Calculated properties

Within r2SCAN+rVV10, from the optical spectrum, NaInBi [P4/nmm, No. 129] is found to have a plasma energy of the free electrons of 4.34 eV.

Tm3As2S3 [I4/mmm, No. 139] was studied in r2SCAN+rVV10, from the optical spectrum, where its plasma energy of the free electrons equals 5.38 eV.